Calculated properties

compound	space group	functional	shear modulus G [GPa]	modulus of elasticity [GPa]
ZrVSi	I4/mmm	DFT (PBE)	68	179